| Crystal | Symmetry | Method | Remark | Reciprocal of the direction-averaged inverse hole effective mass [m0] |
|---|---|---|---|---|
| tetragonal KLaSn2O6 | P4/mmm | PBE | doubtful | 1.937 |